Simulation summary

* clean TiN (100) facet, reaction SiH3(NSi2H6) → SiH2(NSi2H6)* + H* at a full inhibitor layer of butanethiol (bound by BuSH → C4H9S* + ½ H2; 5.6 per nm²), less one molecule per cell,, 1.78 nm² supercell: optB88-vdW//r²SCAN+rVV10 (remark: not checked against measurements; the reference layer relaxed to a lower form) transition-state energy relative to the separated reactants 1.15 eV, inhibitor-induced shift in transition-state energy (inhibited minus uninhibited surface, each at its best site) 1.70 eV, ΔE$_{rxn}$ (separated reactants → adsorbed products) 0.05 eV
* amorphous HfO$_2$ with 6.7 OH/nm², reaction C2H5S2* → C2H4S + S* + H* at a full inhibitor layer of 1,2-ethanedithiol (bound by ethanedithiol + OH* → C2H5S2* + H2O; 3.3 per nm²), 1.19 nm² supercell: ωB97M-V//r²SCAN+rVV10 (remark: r2SCAN+rVV10 missed its lab check on layers' densities and losses; one patch of a glass that a learned potential made) ΔE‡ 2.67 eV, reaction energy with products adsorbed 1.20 eV, reaction energy to the separated products 1.96 eV, product desorption energy 0.76 eV
* clean Rh(111) surface, inhibitor layer of aniline (bound by aniline → C6H6N* + ½ H2), 0.99 nm² supercell: rev-vdW-DF2//r²SCAN+rVV10 (remark: r2SCAN+rVV10 missed its lab check on layers' densities and losses; its electronic state is in doubt) saturated surface coverage, with filling stopped when sites run out or the energy gain per further molecule is more than 2.0 eV below that of the first 3.0 molecules per nm²
* Mo(110), with half a layer of O in threefold hollows (2×1), reaction [C4H9S]* + Ru(EtCp)2 → EtCp* + [C4H9S]Ru(EtCp) (Ru(EtCp)2 = bis(ethylcyclopentadienyl)ruthenium) at a full inhibitor layer of butanethiol (bound by BuSH → C4H9S* + ½ H2; 5.0 per nm²), 1.82 nm² cell, gas at 10 Pa: transition-state theory on r²SCAN+rVV10 (remark: not checked against measurements; no saddle was found; the products lie above the transition state; with estimated vibrations) log10 of the reactive sticking probability at 250 °C -33.9